Compound  Space group  Case  Method  Near-Fermi-level density of states (DOS, window half-width ≈ 0.2 eV) [states/eV per atom]  Average Fermi velocity [10⁵ m/s]  ΔE vs. the undeformed cell [meV atom⁻¹]  Average in-plane stress (tensile positive) [GPa]
GaRuMg  Pmmm  +2.4% biaxial strain in (100), no Poisson relaxation  vdW-DF-C09  0.674  4.120  13.63  4.566